Simulation summary

r²SCAN gives a dilute P solute in CaIr3Si7 in R-3c (remark: it replaces Si; with a chemical potential of -0.13 eV for the replaced atom) a heat of solution from its element of -0.15 eV.